DFT results

Compound & System & Method & Remark & log10 of the attempt frequency for reaction from the adsorbed state in s⁻¹ at 250 °C & log10 of the rate constant from the adsorbed state in s⁻¹ at 250 °C \\
\hline
bare Ru(0001) & reaction Ru(tmm)(CO)3 → Ru(tmm)(CO)2* + CO* (Ru(tmm)(CO)3 = tricarbonyl(trimethylenemethane)ruthenium) at a full inhibitor layer of pyridine (bound by pyridine → pyridine*; 2.5 per nm²), 1.57 nm² cell, gas at 10 Pa & transition-state theory on r2SCAN+rVV10 & not checked against measurements; from a constrained structure, not a true saddle; the inhibitors move aside, over an unknown barrier; the top may be a constrained point on the way into the layer; with estimated vibrations & 12.1 & -1.2 \\
clean copper (111) surface & reaction Hf(OtBu)4 → Hf(OtBu)3* + OtBu* (Hf(OtBu)4 = tetrakis(tert-butoxo)hafnium) at a full inhibitor layer of ethanol (bound by EtOH → C2H5O* + ½ H2; 4.7 per nm²), less one molecule per cell,, cell footprint 1.48 nm², gas pressure set to 10 Pa & transition-state theory on r2SCAN+rVV10 & not checked against measurements; includes a rearrangement of the surface; the inhibitors move aside, over an unknown barrier; with estimated vibrations & 12.7 & -1.4 \\